Simulation summary

At the r2SCAN+rVV10 level, an N atom (bonded to 2 C and Si) of intact adsorbed SiH(NMe2)3 on pristine Rh(111) (θ = 1.01 nm⁻²) (remark: partly dissociated, with a bond stretched by over 18%; at best metastable, as a reacted form is lower) shows a N-C bond distance of 1.44 Å, a N-Si bond distance of 1.76 Å and a Δz above the uppermost heavy atom of the adsorbate-free surface of 3.6 Å.
According to r2SCAN+rVV10, an N atom (in C2H6N; bonded to 2 C, and to 2 Mo of the surface) of the adsorbed product of the step Hf(NMe2)4 → Hf(NMe2)3* + NMe2* on pristine Mo(110) (θ = 0.89 nm⁻²) (remark: the product may have lower forms) has a N-C bond distance of 1.47 Å, a minimum adsorbate–substrate bond length d(N–Mo) of 2.18 Å, a largest N(adsorbate)–Mo(surface) bond distance of 2.26 Å and a Δz above the uppermost heavy atom of the adsorbate-free surface of 1.9 Å.
At the r2SCAN+rVV10 level, an N atom (in C6H18N3Ti; bonded to 2 C and Ti, and to Ru of the surface; one of 2 alike) of the adsorbed product of the step Ti(NMe2)4 → Ti(NMe2)3* + NMe2* on pristine Ru(0001) (θ = 0.99 nm⁻²) (remark: the product may have lower forms) shows a N-C bond distance of 1.46 Å, a N-Ti bond distance of 2.04 Å, a r(N_ads–Ru_surf) of 2.19 Å and a Δz above the uppermost heavy atom of the adsorbate-free surface of 2.3 Å.
At the r2SCAN+rVV10 level, an N atom (in C4H13N2Si; bonded to 2 C and Si) of the adsorbed product of the step O-H* + SiH(NMe2)3 → O-SiH(NMe2)2* + HNMe2 on am-SiO2 with a surface OH concentration of 4.1 per nm² (θ = 0.69 nm⁻²) (remark: one small patch, and a learned potential made the glass; the surface is metastable, as it has a lower form; the product may have lower forms) shows a N-C bond distance of 1.45 Å, a N-Si bond distance of 1.69 Å and a Δz above the uppermost heavy atom of the adsorbate-free surface of 0.7 Å.
According to r2SCAN+rVV10, an N atom (bonded to 2 C and Si, and to Al of the surface) of intact adsorbed SiH2(NMe2)2 on am-Al2O3 with a surface OH concentration of 7.2 per nm² (θ = 0.90 nm⁻²) (remark: one small patch, and a learned potential made the glass; the surface is metastable, as it has a lower form) has a N-C bond distance of 1.49 Å, a N-Si bond distance of 1.81 Å, a r(N_ads–Al_surf) of 2.08 Å and a Δz above the uppermost heavy atom of the adsorbate-free surface of 0.1 Å.
According to r2SCAN+rVV10, an N atom (bonded to C and N, and to W of the surface) of intact adsorbed 1,2,4-triazole on pristine W(110) (θ = 0.88 nm⁻²) has a N-C bond distance of 1.39 Å, a bond distance R(N–N) of 1.46 Å, a r(N_ads–W_surf) of 2.15 Å and a Δz above the uppermost heavy atom of the adsorbate-free surface of 2.1 Å.
At the r2SCAN+rVV10 level, an N atom (bonded to 2 C, and to Zr of the surface) of intact adsorbed pyridine on hydroxylated monoclinic ZrO2(-111) surface (4.5 bridging OH/nm²) (θ = 0.75 nm⁻²) shows a N-C bond distance of 1.34 Å, a r(N_ads–Zr_surf) of 2.51 Å and a Δz above the uppermost heavy atom of the adsorbate-free surface of 0.9 Å.
At the r2SCAN+rVV10 level, an N atom (bonded to 2 C and Si, and to Al of the surface) of intact adsorbed SiMe3(NMe2) on pristine Al(111) (θ = 0.91 nm⁻²) shows a N-C bond distance of 1.49 Å, a N-Si bond distance of 1.83 Å, a r(N_ads–Al_surf) of 2.22 Å and a Δz above the uppermost heavy atom of the adsorbate-free surface of 2.9 Å.